Computed values

[phonons alone in r2SCAN, at 300 K] Ir4ZnAl3 (Im-3m): mean free path of electrons at 300 K in r2SCAN = 75.3 nm
[phonons alone in r2SCAN, at 300 K] ZrGeSi (Cmcm): mean free path of electrons at 300 K in r2SCAN = 15.2 nm
[phonons alone in r2SCAN, at 300 K] SrIr2GeSi (I4mm): mean free path of electrons at 300 K in r2SCAN = 13.5 nm
[phonons alone in r2SCAN, at 300 K] Sc3PtBe3Si2 (P-62m): mean free path of electrons at 300 K in r2SCAN = 7.4 nm
[phonons alone in r2SCAN, at 300 K] Y2AsS (R-3m): mean free path of electrons at 300 K in r2SCAN = 9.6 nm
[phonons alone in r2SCAN, at 300 K] Pt4ZnInSi (P4/mmm): mean free path of electrons at 300 K in r2SCAN = 24.1 nm
[phonons alone in r2SCAN, at 300 K] SrMg2Pt2 (I4/mmm): mean free path of electrons at 300 K in r2SCAN = 20.4 nm
[phonons alone in r2SCAN, at 300 K] Y3MgN (Pm-3m): mean free path of electrons at 300 K in r2SCAN = 3.6 nm
[phonons alone in r2SCAN, at 300 K] Li2PdAl (F-43m): mean free path of electrons at 300 K in r2SCAN = 11.5 nm
[phonons alone in r2SCAN, at 300 K] LaZrN2 (R-3m): mean free path of electrons at 300 K in r2SCAN = 6.7 nm
[phonons alone in r2SCAN, at 300 K] HfSiS (P4/nmm): mean free path of electrons at 300 K in r2SCAN = 28.0 nm
[phonons alone in r2SCAN, at 300 K] BaAg2SnAs (I4mm): mean free path of electrons at 300 K in r2SCAN = 7.3 nm
[phonons alone in r2SCAN, at 300 K] SrCu2GeAs (I4mm): mean free path of electrons at 300 K in r2SCAN = 11.3 nm
[phonons alone in r2SCAN, at 300 K] Ba2PtIrN2 (Pmmm): mean free path of electrons at 300 K in r2SCAN = 33.7 nm
[phonons alone in r2SCAN, at 300 K] Th2PbBiPo2 (P-4m2): mean free path of electrons at 300 K in r2SCAN = 13.4 nm
[phonons alone in r2SCAN, at 300 K] OsIr7Al8 (Pm-3m): mean free path of electrons at 300 K in r2SCAN = 145.4 nm
[phonons alone in r2SCAN, at 300 K] MgCu2-type SrAl2: mean free path of electrons at 300 K in r2SCAN = 7.9 nm
[phonons alone in r2SCAN, at 300 K] Os2AgAu2Al3 (P4mm): mean free path of electrons at 300 K in r2SCAN = 12.9 nm
[phonons alone in r2SCAN, at 300 K] RbCu4PoS2 (P4/mmm): mean free path of electrons at 300 K in r2SCAN = 7.4 nm
[phonons alone in r2SCAN, at 300 K] TiCuGaSi (Pmmm): mean free path of electrons at 300 K in r2SCAN = 12.6 nm
[phonons alone in r2SCAN, at 300 K] YbAlSi (Cmcm): mean free path of electrons at 300 K in r2SCAN = 8.1 nm
[phonons alone in r2SCAN, at 300 K] TaH (Cccm): mean free path of electrons at 300 K in r2SCAN = 16.1 nm
[phonons alone in r2SCAN, at 300 K] CsAcHg4 (P6/mmm): mean free path of electrons at 300 K in r2SCAN = 5.1 nm
[phonons alone in r2SCAN, at 300 K] Rh3BeH (P4/mmm): mean free path of electrons at 300 K in r2SCAN = 3.6 nm
[phonons alone in r2SCAN, at 300 K] rock-salt HfC (Fm-3m): mean free path of electrons at 300 K in r2SCAN = 24.8 nm
[phonons alone in r2SCAN, at 300 K] RaSn3 (P63/mmc): mean free path of electrons at 300 K in r2SCAN = 4.1 nm
[phonons alone in r2SCAN, at 300 K] ThPo (Pm-3m): mean free path of electrons at 300 K in r2SCAN = 24.6 nm
[phonons alone in r2SCAN, at 300 K] Zr6RuSb2 (P-62m): mean free path of electrons at 300 K in r2SCAN = 1.7 nm
[phonons alone in r2SCAN, at 300 K] BaZnGaPb2 (I4mm): mean free path of electrons at 300 K in r2SCAN = 11.7 nm
[phonons alone in r2SCAN, at 300 K] Zr2GeTe2 (R-3m): mean free path of electrons at 300 K in r2SCAN = 12.1 nm
[phonons alone in r2SCAN, at 300 K] Mg7Bi (P-6m2): mean free path of electrons at 300 K in r2SCAN = 8.4 nm
[phonons alone in r2SCAN, at 300 K] LiSb (P4/mmm): mean free path of electrons at 300 K in r2SCAN = 7.8 nm